Calculated properties

Calculations on orthorhombic VTi₃Si₄ in Pmmm ((001) biaxial strain, ε = -0.5%) with DFT (PBEsol) yield a maximum first-shell bond length around vanadium of 2.791 angstrom and a strain perpendicular to the (001) plane of 0.458 %. With r2SCAN meta-GGA, we obtain for TaVO5 in P21/m (at 20 GPa) a maximum first-shell bond length around vanadium of 1.956 angstrom and a ΔV/V of -8.699 %. With DFT (PBEsol), we obtain for orthorhombic Rb₂VPAs in Immm (at 4.5 GPa) a maximum first-shell bond length around vanadium of 2.388 angstrom and a ΔV/V of -11.73 %. With DFT (PBE), we obtain for WVO4 in Cmmm (+1.2% uniaxial strain along [100]) a maximum first-shell bond length around vanadium of 2.002 angstrom and a ⟨ε⊥⟩ of -0.224 %. Calculations on monoclinic TiVO₄ in Pc ((001) biaxial strain, ε = +1.5%) with DFT (PBE) yield a maximum first-shell bond length around vanadium of 2.073 angstrom and a strain perpendicular to the (001) plane of -1.001 %. With DFT (PBEsol), we obtain for orthorhombic NbTaV₂Si₄ in Pmmm a maximum first-shell bond length around vanadium of 2.961 angstrom. With DFT (PBE), we obtain for orthorhombic MnVO₄ in Cmmm ((001) biaxial strain, ε = -1%) a maximum first-shell bond length around vanadium of 1.914 angstrom and a strain perpendicular to the (001) plane of 0.831 %. With r2SCAN meta-GGA, we obtain for VWN2 in Pmn21 (+4.5% biaxial strain in the (001) plane) a maximum first-shell bond length around vanadium of 2.031 angstrom and a strain perpendicular to the (001) plane of -4.790 %.